Compound	Symmetry	Case	Theory	Static ε_r
Na2CuGaF6	No. 12	same cell size and shape as Ag2CuGaF6	r2SCAN+D4	6.1
Na3Ba2CaP2Sb	No. 38	-	r2SCAN+D4	21.2